| formula | space group | theory | remark | bulk modulus divided by modulus of rigidity | P-wave velocity VP [km/s] | vt [km/s] | mean acoustic wave velocity [km/s] | Debye temperature (ΘD) [K] | minimal lattice thermal conductivity (k_min) [W/(m K)] |
|---|---|---|---|---|---|---|---|---|---|
| Mn2IrGa | P4/mmm | r²SCAN | metallic, and in good metals electrons carry most of the heat | 2.16 | 4.79 | 2.56 | 2.86 | 354 | 0.95 |
| La3 Mg1 Pt1 | C2/m | r²SCAN | metallic, and in good metals electrons carry most of the heat | 4.23 | 2.60 | 1.10 | 1.25 | 119 | 0.27 |